First-principles data

| compound | space group | system | functional | remark | result |
|---|---|---|---|---|---|
| SiCl$_2$I$_2$* → SiCl$_2$I* + I* on the Si-terminated Mo$_5$Si$_3$(110) surface | - | - | optB88-vdW//rev-vdW-DF2 | not checked against measurements | energy change of the surface reaction, each species adsorbed on its own -1.84 eV |
| reaction C2H2* → 2 CH* on Si/Ti-terminated C54-TiSi2(131) (axes a < b < c) | - | - | harmonic transition-state theory on optB88-vdW//rev-vdW-DF2 | the same calculation in rev-vdW-DF2 missed its lab check on barriers | log10(k$_f$/s⁻¹) at 200 °C 2.1; log10(k$_f$/s⁻¹) at 300 °C 4.0; log10(k$_f$/s⁻¹) at 400 °C 5.4; log10 k$_b$ (s⁻¹ per site, unit coverages) at 300 °C 2.0; log10 γ at 300 °C, γ = reaction probability per gas-surface collision 0.0 |
| Ga$_2$O$_3$ with an amorphous structure | - | O atom (bonded to 3 Ga; 3.19 Å from the defect) at an O vacancy holding one H (charge +1; as H on metal; the missing O was bonded to 3 Ga; nearest metals Ga at 1.7 Å, Ga at 1.9 Å, Ga at 2.3 Å, Ga at 3.0 Å and Ga at 3.7 Å) | r2SCAN | not checked against measurements; a learned potential made the glass; without the cell's charged background, about 0.2 eV higher per unit of positive charge; with the core hole its sign may differ | O 1s binding energy shift in the initial-state approximation, relative to the O mean in the pristine film 0.30 eV; O 1s binding energy shift without final-state effects, relative to the same atom in the absence of the defect 0.11 eV |
| amorphous mixed oxide of indium, gallium and zinc in the atomic proportions 1:2:1 | - | O atom (bonded to 1 In and 2 Zn; 2.71 Å from the defect) at interstitial H (charge -1; as a hydroxyl; nearest metals Ga at 2.5 Å, In at 2.7 Å, In at 3.0 Å, Ga at 3.1 Å and Zn at 3.1 Å) | r2SCAN | such values missed their lab check; a learned potential made the glass; it may ionize in a larger cell; metals trap two of the electrons, and in HSE06 such forms are almost never as stable as charge +1 | oxygen-17 quadrupolar coupling C_Q 5.39 MHz; η (EFG) 0.40 |
| gas-phase dissociative ionization e⁻ + ScEt2(OH) → ScEt2 + OH⁺ + 2 e⁻ | - | - | r²SCAN-D4//ωB97X-D3(BJ) | not checked against measurements | reaction threshold energy from thermochemistry at 0 K 18.60 eV |
| otherwise clean AlAs(110) | - | reaction AsH2C(CH3)3(g) + Cl* → AsHC(CH3)3* + HCl(g) (exchange with a surface group; the molecule's H atom bonds to the surface group's Cl atom, and the rest of the molecule stays on the surface) at a surface Al atom, a neighbouring As bears H, 1.36 nm² cell | ωB97M-V//r²SCAN+rVV10 | not checked against measurements | ΔE$_{ads}$ before reaction (negative if bound) -1.26 eV; net reaction energy including product desorption, from separated reactants to separated products 1.30 eV |
| transition state for conversion of Ta(CH$_3$)$_2$Cl$_3$ and HCl into Ta(CH$_3$)Cl$_4$ and CH$_4$ by homogeneous vapor-phase protonolysis | - | singlet pathway | ωB97X-D3(BJ) | - | length of the developing hydrogen–carbon bond 1.59 Å; Mayer bond order of the forming H-C bond 0.20 |
| chlorinated monoclinic HfO2(-111), with 9.2 Cl per nm² | - | reaction Hf* + 4 Cl* + 4 CF3COOH(g) → Hf vacancy + Hf(CF3COO)4(g) + 4 HCl(g) at a top Hf atom (originally bonded to 4 O and 3 Cl), 1.31 nm² cell | RPBE//r²SCAN+rVV10 | r2SCAN+rVV10 missed its lab check on which materials etch; includes the strain of a crowded layer; may include a rearrangement of the surface | overall ΔE per removed atom -1.60 eV |
| zinc-blende ZnSe | - | Se-on-Zn antisite, μ$_{tot}$(q = 0) = 0 μB, μ$_{tot}$(q = -1) = 1 μB | HISS | this method missed its lab check | (0/-) CTL above the VBM 2.05 eV; (0/-) CTL below the CBM 0.81 eV |
| the reaction CoH(PF3)4* → CoH(PF3)3* + PF3* on Co/Si-terminated CoSi(100) precovered with 2.6 PF3 per nm² | - | 1.56 nm² cell | r²SCAN+rVV10//rev-vdW-DF2 | the same calculation in rev-vdW-DF2 missed its lab check on clean surfaces' barriers; the energy of spin polarization is rev-vdW-DF2's; an earlier saddle may be higher; the slab's lower magnetic state isn't used | barrier height from the adsorbed reactant to the transition state 0.05 eV |
| reduced-density amorphous InGaZnO$_4$ (ρ = 4.75 g cm⁻³) | - | O atom (bonded to 2 In and 2 Ga; to 2 In and 1 Ga without the defect; 3.20 Å from the defect) at two interstitial H from a split H2 (charge 0; as one H on metal and a hydroxyl; the metals nearest to either H are In at 1.7 Å, Zn at 2.4 Å, Zn at 2.4 Å, In at 2.8 Å and Zn at 3.4 Å) | r2SCAN | such values missed their lab check; a learned potential made the glass; the structure isn't a minimum in HSE06 | oxygen-17 quadrupolar coupling C_Q 2.93 MHz; η (EFG) 0.88 |
| 4H-silicon carbide | - | vanadium incorporated on the Si sublattice neighboring interstitial C, 4H polytype, charge +1, spin 1, on the quasi-cubic site of Si, about C3v symmetry, nucleus: V with 5 C at 1.75 to 2.24 Å and 3 Si at 2.58 Å, part of the defect and with the most spin | PBEsol on HSE06 geometries | transition-metal guests' couplings missed their lab check; the ground state is unsure; the orbital term is left out, and may be large | vanadium-51 axial hyperfine parameter b (with A∥ = a + 2b) 4.32 MHz |
| reactant complex of the gas-phase protolysis MoO2(acac)2 + CH3OH → MoO2(CH3O)(acac) + Hacac | - | singlet; Hacac: acetylacetone (enol), acac: acetylacetonate | ωB97X-D3(BJ) | - | relative entropy at 298 K and 1 bar (vs. separated reactants) -149.8 J/(mol K); overall charge on the first reactant's atoms by Hirshfeld (stockholder) partitioning 0.07 e |
| alpha-gallium(III) nitride | - | Fe incorporated on the Ga sublattice neighboring Sn incorporated on the Ga sublattice, charge +1, spin 5/2, about Cs symmetry, nucleus: Fe with 4 N at 1.95 to 1.99 Å, part of the defect and with the most spin | DD-PBE0 on HSE06 geometries | transition-metal guests' couplings missed their lab check; the orbital term is left out, and may be large | ⁵⁷Fe Fermi contact coupling -14.4 MHz; anisotropic ⁵⁷Fe hyperfine coupling constant b (A∥ = a + 2b) 0.04 MHz |
| α-quartz germanium oxide | No. 152 | H at an interstitial site neighboring H at an interstitial site, charge +1, spin 1/2, about C1 symmetry, nucleus: O with 2 Ge at 1.75 to 1.79 Å, 1.79 Å from the atom with the most spin | HSE06 | this charge is never the stable one | isotropic ¹⁷O hyperfine constant A$_{iso}$ -61.2 MHz; anisotropic ¹⁷O hyperfine coupling constant b (A∥ = a + 2b) -33.2 MHz; ¹⁷O quadrupole coupling constant 6.41 MHz; quadrupole asymmetry parameter 0.84; Voronoi spin population of the atom 0.187 electrons; local s-channel spin population (PAW-sphere projection) 0.008 electrons |
| sphalerite (zinc(II) sulfide) | - | Si at an interstitial site, lowest-energy state along the hop path | r2SCAN | a rival form or path lies close; not checked against measurements | lowest eigenvalue of the elastic dipole tensor in charge state 0 (positive for lattice expansion) 12.0 eV; middle principal value of the elastic dipole tensor P$_{ij}$ at q = 0 (positive = expands the crystal) 14.1 eV; largest eigenvalue of the defect force-dipole tensor at charge 0 (positive when the defect expands the lattice) 15.8 eV |
| hydrogen-terminated silicon (100)-(2×1) with one hydrogen atom at each end of every dimer | - | gain peak (mostly the umbrella of CH3 bonded to C) in the infrared difference spectrum (after less before, reacting groups only, field normal to the surface, 20 cm-1 line width) of the step Si-H* + Mo(NtBu)2(NMe2)2 → Si-Mo(NtBu)2(NMe2)* + HNMe2, in-plane cell area of 1.2 nm² | r²SCAN+rVV10 | not checked against measurements; the product may have lower forms | increase in I$_{IR}$ per cell, reported as one line of the same peak amplitude 8.8 km/mol |
| amorphous oxide of Ga and Zn in the atomic ratio 5:1 | - | Ga atom (bonded to 4 O at 1.81 to 1.86 Å) (the higher in coupling of 2 such), defect-free quenched configuration #4 | HSE06 on r²SCAN geometries | such values missed their lab check; a learned potential made the glass | ⁷¹Ga QCC (C_Q) -19.9 MHz |
| ordered Mg$_{0.25}$Zn$_{0.75}$Se | No. 215 | Ti incorporated on the Mg sublattice, ordered phase of the alloy | HSE06 | this method missed its lab check on levels | zero-phonon energy for hole capture at a centre of charge 0 1.56 eV; reorganization energy for hole capture by the q = 0 defect 0.31 eV; ⟨ħω⟩ (h⁺ capture, initial q = 0) 24 meV; lower bound on the HR factor for hole capture at charge 0 12.9; classical nonradiative hole-trapping barrier (defect charge 0 before capture) 1.24 eV; emission peak energy for radiative hole capture in charge state 0 1.25 eV |
| amorphous oxide of In and Zn in the atomic ratio 1:5 | - | Zn atom (with a share of the trapped electrons; neighbours O at 1.94, 1.97 and 2.01 Å; nearest metal In at 2.50 Å; 3.86 Å from the defect) at interstitial H (charge -1; as a hydroxyl; nearest metals Zn at 2.5 Å, Zn at 2.6 Å, Zn at 2.6 Å, Zn at 2.7 Å and In at 2.7 Å) | LAK on r²SCAN geometries | such values missed their lab check; a learned potential made the glass; it may ionize in a larger cell; metals trap two of the electrons, and in HSE06 such forms are almost never as stable as charge +1; includes a lasting rearrangement of the glass; the sign means little, as η is near 1 | C_Q(⁶⁷Zn) 12.5 MHz; η (EFG) 0.96 |
| Ta2C | P-3m1 | V migration by the vacancy mechanism, on Ta's site, paired with a vacancy of Ta | RPBE on r²SCAN geometries | not checked against measurements | binding energy of the solute–vacancy pair (positive values mean binding) 0.10 eV |
| wurtzite zinc(II) oxide | No. 186 | Ag incorporated on the Zn sublattice neighboring an O vacancy defect, μ$_{tot}$(q = +2) = 1 μB, μ$_{tot}$(q = +1) = 0 μB | HISS | such barriers missed their lab check, and real ones can be far lower | classical thermal barrier for electron capture from the 1D configuration-coordinate model, starting charge state +2 1.49 eV; Marcus activation energy for electron capture by the defect in charge state +2 0.85 eV; height of the crossing point above the initial-state minimum in the configuration coordinate diagram, hole capture at q = +1 0.04 eV; Marcus barrier for valence-band hole capture by the +1 charge state 0.04 eV |
| amorphous-phase CaMgSi$_2$O$_6$ | - | reaction Ca-O + HF → Ca-F + H-O of one molecule with one Ca-O bond, at one 2.31 Å bond picked for a low transition state, with the attacked Ca bonded to 6 O, and the leaving O to 1 Si and 2 Ca at angles of 108° and 132° to the bond, before the molecule comes | r²SCAN+rVV10 | a learned potential made the glass | net Bader charge of the calcium atom under attack 1.66 e; partial charge (Bader) on the leaving O -1.56 e |
| diffusion of the pair of substitutional W and a vacancy on Al sites along the (112)[1-10] symmetric tilt grain boundary in θ-CuAl2 | - | - | PBEsol | not checked against measurements; the defect's lowest form includes an antisite, and might come apart; a path might leave an antisite behind; may depend on the cell's width; a lower path may exist | E$_m$ along [1-10] 2.34 eV; E$_m$ along [11-1] 2.34 eV; minimum migration barrier over directions, relative to the bulk value 1.16 eV; migration barrier in the easiest direction minus the bulk's, plus the segregation energy -0.25 eV |